{"formula": "monoclinic PuCeTl2S4", "sg": "P2/m, No. 10", "xc": "HSE06 hybrid DFT", "computed band-gap energy [eV]": 2.5}
{"formula": "monoclinic potassium indium diphosphate", "sg": "P21/c, No. 14", "xc": "HSE06 hybrid DFT", "computed band-gap energy [eV]": 6.0}
{"formula": "monoclinic PtZnCa2O6", "sg": "P21/c, No. 14", "xc": "HSE06 hybrid DFT", "computed band-gap energy [eV]": 0.2}
{"formula": "triclinic C12H16FeN6O2S2", "sg": "P-1, No. 2", "xc": "HSE06 hybrid DFT", "computed band-gap energy [eV]": 2.5}
{"formula": "orthorhombic In2Ca2O5", "sg": "Pnma, No. 62", "xc": "HSE06 hybrid DFT", "computed band-gap energy [eV]": 2.7}
{"formula": "(O2)RuF5", "sg": "Immm", "xc": "r²SCAN+rVV10", "computed band-gap energy [eV]": 0.0}
{"formula": "Ba2MgOsO6", "sg": "Fm-3m", "xc": "r2SCAN meta-GGA", "computed band-gap energy [eV]": 0.0}
{"formula": "KPbInCl6", "sg": "P-31c", "xc": "HSE06 hybrid DFT", "computed band-gap energy [eV]": 4.7}
{"formula": "orthorhombic sodium zinc fluoride", "sg": "Pnma, No. 62", "xc": "r2SCAN meta-GGA", "computed band-gap energy [eV]": 4.6}
{"formula": "monoclinic TiCu3Cs2F12", "sg": "P21/c, No. 14", "xc": "HSE06 hybrid DFT", "computed band-gap energy [eV]": 4.9}
{"formula": "monoclinic WScN3", "sg": "P21/m, No. 11", "xc": "HSE06 hybrid DFT", "computed band-gap energy [eV]": 2.6}
{"formula": "BaAgScSeS2", "sg": "Cmcm", "xc": "HSE06 hybrid DFT", "computed band-gap energy [eV]": 2.0}
{"formula": "Sr4Sn3O10", "sg": "I4/mmm", "xc": "GW (G0W0 from r²SCAN)", "computed band-gap energy [eV]": 4.2}
{"formula": "monoclinic Co2SbBr8", "sg": "C2/m, No. 12", "xc": "HSE06 hybrid DFT", "computed band-gap energy [eV]": 0.5}
{"formula": "magnesium metasilicate perovskite", "xc": "GW (G0W0 from r²SCAN)", "computed band-gap energy [eV]": 9.5, "lab value": "MgSiO3 (enstatite, Pbca): band gap 8.8 eV (300 K, normal-incidence specular reflectance)"}
{"formula": "tetragonal Ga3Zn4Ca", "sg": "P4/mmm, No. 123", "xc": "r2SCAN meta-GGA", "computed band-gap energy [eV]": 0.0}